First-principles data

| formula | space group | system | method | remark | result |
|---|---|---|---|---|---|
| SrHg2In2 | I4/mmm | r2SCAN structure | LAK + Boltzmann transport with a constant mean free path | the same calculation in r2SCAN missed its lab check; a component's sign depends on the scattering that is assumed | ordinary low-field Hall coefficient RH for B ∥ a at 295 K (negative for electrons) 2.68 ×10⁻¹⁰ m³/C; low-field ordinary Hall coeff. (295 K, B ∥ c, n-type negative) 1.07 ×10⁻¹⁰ m³/C; directionally averaged low-field Hall coefficient R0 at T = 295 K 2.14 ×10⁻¹⁰ m³/C |
| AsGa | F-43m, No. 216 | tensile axis [100], superimposed isotropic tension held at 2 GPa, remaining stresses relaxed, with the hydrostatically expanded crystal as the stress and strain reference | DFT-r2SCAN | - | transverse strain perpendicular to the loading direction and to [010] at 30% tensile strain -4.0 %; transverse strain perpendicular to the loading direction and to [010] at 32.5% tensile strain -4.2 %; transverse strain perpendicular to the loading direction and to [010] at 35% tensile strain -4.6 %; transverse strain perpendicular to the loading direction and to [010] at 37.5% tensile strain -5.5 % |
| Si(100)-(2×1), with one H on each dimer atom | - | etch step (*Ge)2(*GeH)SiF + HF(g) → (*Ge)2SiF2 + *GeH2 (HF breaking the Si-Ge dimer bond; Ge in place of three of the site's Si neighbours), 1.18 nm² cell | transition-state theory on r2SCAN+rVV10 | this method missed its lab check on barriers | log10(rate/s⁻¹) per free site, from the gas at 1 Torr and 25 °C -13.3; log10(rate/s⁻¹) per free site, from the gas at 1 Torr and 250 °C -6.2; log10(rate/s⁻¹) per free site, from the gas at 1 Torr and 600 °C -2.4; log10 k_ads→TS (s⁻¹) at 25 °C, adsorbed state as reactant -8.6; log10 k_ads→TS (s⁻¹) at 250 °C, adsorbed state as reactant 0.3; log10 k_ads→TS (s⁻¹) at 600 °C, adsorbed state as reactant 5.1 |
| Mg-doped wurtzite AlN with 18.8% cation substitution and compensating N vacancies on 6.25% of N sites | - | zero pressure, one Al39Mg9N45 SQS | r2SCAN+rVV10 | - | mean Z*⊥(Al), perpendicular to c 2.48 e; average cc component of the Born effective charge tensor of Al 2.58 e; mean Z*⊥(Mg), perpendicular to c 1.77 e; average cc component of the Born effective charge tensor of Mg 2.06 e; mean Z*⊥(N), perpendicular to c -2.50 e; average cc component of the Born effective charge tensor of N -2.65 e |
| gas-phase abstraction Ru(CH2CHCHCH2)(PhEt) + OH → Ru(cyclo[C(CH2CH2)CHCHCHCHCH])(CH2CHCHCH2) + H2O | - | PhEt: ethylbenzene | r2SCAN-D4//ωB97X-D3(BJ) | the same calculation in ωB97M-V missed its lab check on transition metals' reaction enthalpies | 298 K reaction enthalpy -76.3 kJ/mol |
| Re | P6_3/mmc, No. 194 | H(i) center, most favorable position, H 6-fold coordinated by Re, with respect to H in gaseous H2 | PBEsol on rescaled r2SCAN geometries | - | dissolution energy neglecting zero-point vibrations -0.05 eV; energy of solution corrected for zero-point vibrations using r2SCAN frequencies -0.01 eV |
| fluorinated m-HfO2(-111) with 18.3 F/nm² | - | reaction Hf* + 4 F* + CH4(g) → Hf vacancy + HfF3(CH3)(g) + HF(g) at a top Hf atom (originally bonded to already come out onto the surface, 6.3 Å from its site, and has 6 F), surface: rebuilt, cell area: 1.31 nm² | rev-vdW-DF2//r2SCAN+rVV10 | r2SCAN+rVV10 missed its lab check on which materials etch; the surface has many rebuilt forms, and lower ones may exist; the surface is metastable, as it has a lower form | overall energy of reaction per atom etched 4.45 eV |
| a-Ru65P35 | - | melt-and-quench method | DFT-PBEsol | a learned potential made the glass | density of states at the Fermi level 0.71 states/(eV atom) |
| B1 MgO | - | Zr(Mg) center, q = +2, n_def = 1 × 10²⁰ cm⁻³, no scattering by free carriers | PBEsol (partly with r2SCAN force constants) + T-matrix and Boltzmann transport | the same calculation in r2SCAN missed its lab check on dopants that give free carriers | avg. phonon-defect scattering rate (ΔM only, f = 2 THz) 1.1 ns⁻¹; avg. phonon-defect scattering rate (ΔM only, f = 3 THz) 10 ns⁻¹; avg. phonon-defect scattering rate (ΔM only, f = 4 THz) 110 ns⁻¹; avg. phonon-defect scattering rate (ΔM only, f = 6 THz) 95 ns⁻¹; avg. phonon-defect scattering rate (ΔM only, f = 8 THz) 28 ns⁻¹; avg. phonon-defect scattering rate (ΔM only, f = 12 THz) 19 ns⁻¹ |
| AlN(0001) with NH2 (θ = 3/4) and NH3 (θ = 1/4) coadsorbed on separate top-layer Al atoms | - | surface Al atom (bonded to 3 N, and to Cl of the adsorbate; 2.0 Å below the adsorbate-free surface's top heavy atom) beside reacted SiCl4 (split into Cl3H2NSi (with NH2 from the slab, with no bond to the surface) and Cl (on Al)), coverage 1.00 × 10¹⁴ cm⁻² | r2SCAN ΔSCF on r2SCAN+rVV10 geometries | its lab check passed, but had no case like this; the slab has an unscreened polarization field; other products may be lower | relaxation contribution to the Al 2p3/2 chemical shift with respect to the substrate peak 0.04 eV |
| AsIn | F-43m, No. 216 | yttrium on an indium site at an antiphase domain boundary lying on (110), with an in-plane translation away from the ideal structure, q = 0 | DFT-r2SCAN | - | Bader charge on Y at the site closest to the fault plane 1.75 e; shortest interatomic distance from Y at the site adjacent to the fault plane (closest site) 2.739 angstrom; QTAIM charge of Y at a site remote from the fault 1.82 e; nearest-neighbor distance of Y far from the fault 2.765 angstrom; relaxation volume at a bulk-like site far from the fault plane 10.6 Å³ |
| an isolated pair of neutral Si and Ga atoms | - | lowest electronic state found, the interaction energy over the bare nuclei's repulsion | scalar-relativistic r2SCAN | not checked against measurements | screening function Φ(R = 0.5 Å) 0.0683; screening function Φ(R = 0.6 Å) 0.0477; screening function Φ(R = 0.7 Å) 0.0317; screening function Φ(R = 0.8 Å) 0.0212; screening function Φ(R = 0.9 Å) 0.0145; screening function Φ(R = 1 Å) 0.0103 |
| SiH3OCH(CH2N(CH3)2)(CH3) on a (111)-oriented Cu surface | - | - | RPBE//rev-vdW-DF2 | the same calculation in rev-vdW-DF2 missed its lab check; some starts fell apart, so it may be short-lived | E_ads (negative if bound) 0.32 eV; formation energy relative to CH4(g), NH3(g), H2O(g), SiH4(g) and H2(g) 5.57 eV |
| gas-phase reaction WF5(SMe) → WF5 + SMe | - | - | a collision-limit estimate on PBE0-D3(BJ) | not checked against measurements | log10 of an upper bound on the high-pressure rate constant in s⁻¹ at 200 °C -5.7; log10 of an upper bound on the high-pressure rate constant in s⁻¹ at 300 °C -1.3; log10 of an upper bound on the high-pressure rate constant in s⁻¹ at 400 °C 1.7 |
| the reaction Ir(CH2CHCH2)(CO)2* → Ir(CO)2* + CH2CHCH2* on Ir(111) | - | - | rev-vdW-DF2 | this method puts whole depositions too far uphill | ΔrE for separately adsorbed species 0.03 eV |
| W | Im-3m, No. 229 | freestanding 1.04-nm-diameter nanowire oriented along the [110] direction, 24 atoms per period | PBEsol on rescaled r2SCAN geometries | - | density of states at the Fermi level 0.816 states/(eV atom) |